Simulation summary

Compound; Symmetry; System; Theory; Total energy per atom referenced to zero strain [meV atom⁻¹]; Mean in-plane stress σ_∥ (positive = tensile) [GPa]
GaBAs₂; P4̄m2; (001) biaxial strain, ε_∥ = +2.4%, ε_⊥ = 0; MACE-MPA-0 (machine-learned potential); 10.88; 3.745
silicon carbide; P6̄m2; (0001) biaxial strain, ε_∥ = -1.5%, ε_⊥ = 0; GFN1-xTB (tight binding); 14.75; -10.32